{"compound": "V3FeN", "space_group": "Cmcm", "method": "HSE06", "theoretical energy band gap [eV]": 0.00}
{"compound": "W5Mo4", "space_group": "C2/m", "system": "(100) surface, 18.9 Å thick film", "method": "PBEsol", "electronic DOS in a window of about ±0.2 eV centered on the Fermi energy [states/eV per atom]": 0.812}
{"compound": "delta-Al3Ni2", "system": "Mo_Ni center, 1 of 12 replaced", "method": "r²SCAN", "ΔE_sub [eV]": 3.18}
{"compound": "Sr2Ti2O5", "space_group": "P4/mmm", "system": "C_i^{0} center, calculated in a cell of 36 atoms", "method": "BEEF-vdW", "electronic DOS in a window of about ±0.4 eV centered on the Fermi energy [states/eV per atom]": 0.293}
{"compound": "Mg5Al9", "space_group": "R-3m", "method": "BLYP", "electronic DOS in a window of about ±0.4 eV centered on the Fermi energy [states/eV per atom]": 0.417}
{"compound": "HfGeO4", "space_group": "I4_1/a", "system": "Ir_Ge center, doped with 12.5% iridium", "method": "HSE06", "theoretical widest band gap in the vicinity of the Fermi level [eV]": 2.008, "theoretical energy separation between the highest filled and lowest empty states [eV]": 2.008, "total spin magnetic moment of the cell [Bohr magnetons]": 1, "maximum site-projected spin moment [Bohr magnetons]": 0.544}
{"compound": "Y3IrO", "space_group": "Cmcm", "system": "(100) surface, 5.5 Å thick film", "method": "HSE06", "electronic DOS in a window of about ±0.2 eV centered on the Fermi energy [states/eV per atom]": 0.643}
{"compound": "In3Al2PSb4", "space_group": "R3m", "system": "(11-20) surface, 4.4 Å thick film", "method": "HSE12s", "remark": "doubtful: it includes the strain energy of another functional's geometry", "surface energy per unit area [J/m^2]": 0.42}
{"compound": "IrSbS", "space_group": "Pca21", "system": "(100) surface, 6.0 Å film", "method": "HSE06", "theoretical smallest valence-to-conduction band gap at the same k-point [eV]": 1.120}
{"compound": "Y3AlC", "space_group": "Pm-3m", "system": "Hg_Al center, 1 of 8 replaced", "method": "r²SCAN", "ΔE_sub [eV]": 0.14}
{"compound": "LiSn3BiTe5", "system": "(11-20)-oriented film, around 9 Å in thickness, indices relative to the ordered structure's axes, outermost Sn exchanged for Ge", "method": "HSE03", "theoretical energy band gap [eV]": 0.73}
{"compound": "Mg2Y3Sc", "space_group": "P4/mmm", "system": "neutral Y-on-Sc antisite, 54-atom cell, from the pure elements", "method": "r2SCAN+rVV10", "formation energy E_f [eV]": 0.07}
{"compound": "Ba2SrRuO6", "space_group": "I4/m", "system": "N_O center (6-fold site), 1 of 24 replaced", "method": "PBEsol", "remark": "not the ground state", "ΔE_sub [eV]": 3.51}
{"compound": "Ag4Zn3", "space_group": "Cmmm", "system": "V_Ag^{0} center (15-fold site), calculated in a cell of 28 atoms", "method": "OFR2", "electronic DOS in a window of about ±0.4 eV centered on the Fermi energy [states/eV per atom]": 0.321}
{"compound": "W3Si4", "space_group": "I4/mmm", "system": "(100) surface, 6.3 Å thick film", "method": "r²SCAN", "⟨dNN⟩ [Å]": 2.529, "slab thickness d between the centres of the outermost atoms [Å]": 4.867, "shortest interatomic distance [Å]": 2.479}
{"compound": "WSi", "space_group": "P4/nmm", "system": "As_Si center, 1 of 16 replaced", "method": "OFR2", "electronic DOS in a window of about ±0.4 eV centered on the Fermi energy [states/eV per atom]": 0.296}
{"compound": "Al2Se2S", "space_group": "P1", "method": "vdW-DF-cx", "remark": "doubtful: it includes the strain energy of another functional's geometry", "mixing energy relative to Al2S3 and Al2Se3 in the Imm2 structure [meV atom⁻¹]": 5.381}
{"compound": "Y2RhGa3", "space_group": "P6_3/mmc", "system": "(10-10) surface, 4.7 Å thick film", "method": "PBEsol", "theoretical energy band gap [eV]": 0.00}
{"compound": "VTeSe4", "system": "two-dimensional structure", "method": "r²SCAN", "E_vac − E_CBM [eV]": 5.06}
{"compound": "BaPbNb2O6", "space_group": "P4/mmm", "method": "r²SCAN", "mean atomic volume [A^3/atom]": 13.6}
{"compound": "Mg3Cd2Zn3S8", "space_group": "Pm", "system": "Ga_Mg center (site 3 of 3), 1 of 6 replaced", "method": "HSE06", "remark": "doubtful: it includes the strain energy of another functional's geometry", "ΔE_sub [eV]": 3.05}
{"compound": "ZrNi2Si2", "space_group": "I4/mmm", "system": "Au_Ni center, 1 of 10 replaced", "method": "PBEsol", "electronic DOS in a window of about ±0.4 eV centered on the Fermi energy [states/eV per atom]": 0.569}
{"compound": "Mg2Sc2Zr", "system": "(001)-oriented film, around 11 Å in thickness, indices relative to the ordered structure's axes, outermost Mg exchanged for Ag", "method": "vdW-DF-cx", "electronic DOS in a window of about ±0.2 eV centered on the Fermi energy [states/eV per atom]": 0.867}
{"compound": "Ti3WRu4", "space_group": "R-3m", "system": "Ru_Ti^{0} center (site 2 of 2), calculated in a cell of 32 atoms", "method": "r2SCAN+SOC", "electronic DOS in a window of about ±0.4 eV centered on the Fermi energy [states/eV per atom]": 0.611}
{"compound": "Ta3IrRh2", "space_group": "P4/mmm", "method": "HSE06", "theoretical energy band gap [eV]": 0.00}
{"compound": "Rh2O3(II)-type Ga2O3", "system": "(100) surface, 14.7 Å thick film", "method": "r²SCAN", "E_vac − E_VBM [eV]": 6.83}
{"compound": "Hf3Zr2S6Se4", "space_group": "P3m1", "method": "rVV10", "theoretical energy separation between the highest filled and lowest empty states [eV]": 0.191}
{"compound": "Cd6TeSe5", "space_group": "P1", "method": "HSE06", "remark": "doubtful", "theoretical energy band gap [eV]": 0.78}
{"compound": "Mn2FeGeN", "space_group": "I4/mcm", "method": "PET-OMat-S (machine-learned potential)", "C44 [GPa]": 71.00, "Voigt-Reuss-Hill Poisson ratio ν_VRH": 0.230, "longitudinal sound velocity vl (polycrystalline) [km s⁻¹]": 5.224, "polycrystalline shear wave velocity [km s⁻¹]": 3.095, "Debye temperature from elastic constants [K]": 461.6}
{"compound": "Na2HOBr", "space_group": "P2_1/m", "system": "(010) surface, 7.4 Å thick film", "method": "LDA", "remark": "doubtful: it includes the strain energy of another functional's geometry", "surface energy per unit area [J/m^2]": 0.43}
{"compound": "TlOCl", "space_group": "Pmmn", "system": "two-dimensional structure, 2-layer", "method": "HSE06+D3", "E_vac − E_CBM [eV]": 6.25}
{"compound": "La7BiSb2N2", "space_group": "I4/mmm", "system": "F substituting for N, 25% F", "method": "PBEsol", "electronic DOS in a window of about ±0.4 eV centered on the Fermi energy [states/eV per atom]": 0.869}